Simulation summary

compound, system, functional, remark, vertical trap level E_T − E_V(Ge) for charge -2 → -1 [eV], E_relax after vertical transition (-2 → -1) [eV], "1D configuration coordinate offset ΔQ, charge states -1/-2 [amu^½ Å]"
an O vacancy near the interface of GeO2 on Ge(001), "0.8 Å into the Ge from interface 2, at a site bonded to 2 Ge", HSE06, one site in one model; one charge is only metastable; not converged with the cell's size; this method missed its lab check; includes rebonding, 0.48, 0.47, 8.3